* hcp lanthanum, under biaxial strain of -2.25% in the (10$\bar{1}$0) plane, other dimensions fixed: PBEsol+SOC (remark: doubtful) average band velocity magnitude at E$_{F}$ 3.028 10⁵ m/s
* cubic rubidium telluride: PBEsol (remark: without LO-TO splitting) highest-frequency Γ mode without LO–TO splitting 83 cm^-1